compound & system & functional & remark & transition-state energy relative to the gas-phase reactant [eV] \\
\hline
reaction Ru(C6H6)(tmm)* → Ru(cyclo[CCHCHCHCHCH])(tmm)* + H* on Ru(0001) precovered with 7.5 NH per nm² & 1.59 nm² cell, tmm: trimethylenemethane & r2SCAN+rVV10//rev-vdW-DF2 & the same calculation in rev-vdW-DF2 missed its lab check on clean surfaces' barriers; the layer has a lower arrangement that the search missed; the barrier may be too high, as the path starts above the reactants' lowest state; any barrier to entering the layer is left out & -0.62 \\
the reaction CH3CH2OH* → CH3CHOH* + H* on Mo(110) precovered with 2.7 CH2CHCH2 per nm² & 1.12 nm² cell & optB88-vdW//rev-vdW-DF2 & the same calculation in rev-vdW-DF2 missed its lab check on clean surfaces' barriers; any barrier to entering the layer is left out & 0.00 \\